With GGA-PBEsol, we obtain for B hopping between interstitial positions in sinoite (Si₂N₂O) (path: the lowest for long-range travel along one line, charge +3) (remark: a rival form or path lies close; not checked against measurements) a pressure derivative of the migration barrier, dE_m/dP of -2.7 Å^3, a dE_m/dε for in-plane biaxial strain, (001) plane (ε > 0 in tension) of -76 meV/% and a change in migration barrier per unit tensile strain, uniaxial stress along [100] of -112 meV/%.
With HSE, we obtain for P hopping between interstitial positions in BN in F4̄3m (path: the lowest for long-range travel, charge +1) (remark: a rival form or path lies close; not checked against measurements) a pressure derivative of the migration barrier, dE_m/dP of 1.5 Å^3, a rate of change of the diffusion barrier with equibiaxial tensile strain in the (001) plane, lowest value over orientations of -178 meV/%, a highest slope of migration energy vs. tensile biaxial strain in the (001) plane among hop orientations of 176 meV/%, a (∂E_m/∂ε)_min over orientations, uniaxial stress along [110], tension positive of -90 meV/% and a max. dE_m/dε over orientations (uniaxial stress ∥ [110], tensile ε > 0) of 209 meV/%.